DFT results

Task: estimate the DFT (r2SCAN) result for Fe6V11B2 in Cmmm, no. 65.
Answer: density 6.66 g/cm³, cohesive energy 5.07 eV/atom and states at Fermi level 0.528 per eV per atom

Q: What does r²SCAN+rVV10 give for Pt2Se in R-3m, no. 166?
A: The density is 13.62 g/cm³, the energy above competing phases is 276 meV/atom, the cohesive energy is 4.98 eV/atom and the states at Fermi level is 0.50 per eV per atom.

Q: What does r²SCAN+U+rVV10 give for FeYAsO6 in P42/mmc, no. 131?
A: The density is 5.04 g/cm³, the energy above competing phases is 360 meV/atom and the states at Fermi level is 0.44 per eV per atom.

Task: estimate the r²SCAN+rVV10 result for nickel selenide in P4/nmm, no. 129.
Answer: density 6.42 g/cm³, energy above competing phases 95 meV/atom, cohesive energy 4.05 eV/atom and states at Fermi level 0.57 per eV per atom
In experiments on NiSe (mäkinenite, R3m), the density is 7.23 g/cm³. In experiments on NiSe (phase not stated), the cohesive energy is 3.77 eV per atom (heats of formation).

Task: estimate the DFT (r2SCAN) result for niobium dinitride in Cmce, no. 64.
Answer: density 5.03 g/cm³, energy above competing phases 260 meV/atom, cohesive energy 6.03 eV/atom and states at Fermi level 0.03 per eV per atom

Task: estimate the DFT (r2SCAN) result for Co4Si3 in P21, no. 4.
Answer: density 7.01 g/cm³, energy above competing phases 76 meV/atom, cohesive energy 5.04 eV/atom and states at Fermi level 0.30 per eV per atom

Task: estimate the r²SCAN+rVV10 result for VMn2Te5 in P-1, no. 2.
Answer: density 6.06 g/cm³, energy above competing phases 107 meV/atom, cohesive energy 3.44 eV/atom and states at Fermi level 0.37 per eV per atom

Task: estimate the r²SCAN+rVV10 result for SnIn2Te in I-42d, no. 122.
Answer: density 5.49 g/cm³, energy above competing phases 19 meV/atom and cohesive energy 2.99 eV/atom